Simulation summary

compound & symmetry & theory & volume per atom [Å^3/atom] \\
\hline
ZrIrSi & P-62m & GGA-PBEsol & 15.7 \\